* Ba$_3$Ta$_2$Nb$_4$Si$_4$O$_{26}$ in Cm, #8: DFT (r2SCAN) formation energy -3.15 eV/atom
* Hf$_3$ZrTa$_4$Nb$_8$ in Pm-3m, #221: DFT (PBEsol) formation energy 0.06 eV/atom
* Rb$_6$BaHfNb$_6$O$_{21}$ in R3, #146: DFT (r2SCAN) formation energy -2.84 eV/atom
* InSn4Bi4Sb3 in P3m1: r2SCAN+rVV10 formation energy 0.01 eV/atom
* BaAg$_3$Se$_3$ in Cmcm, #63: r2SCAN+rVV10 formation energy -0.67 eV/atom
* SrTa$_2$Si$_4$O$_{14}$ in Amm2, #38: HSEsol formation energy -3.06 eV/atom
* Cu$_2$Pt$_4$SiB$_2$S$_{10}$ in Pmna, #53: DFT (r2SCAN) formation energy -0.51 eV/atom
* Au$_2$SbAsTe$_2$ in P2$_1$/c, #14: r2SCAN+rVV10 formation energy -0.08 eV/atom
* BaCu2Ga2 in I4/mmm: DFT (r2SCAN) formation energy -0.27 eV/atom
* Rb$_2$In$_6$As$_4$Se in Fmm2, #42: r2SCAN+rVV10 formation energy -0.47 eV/atom
* BiNiO$_3$ in P2$_1$/m, #11: r2SCAN+U formation energy -1.18 eV/atom
* HfTiPt$_4$Zn$_2$ in P4/mmm, #123: DFT (PBEsol) formation energy -0.87 eV/atom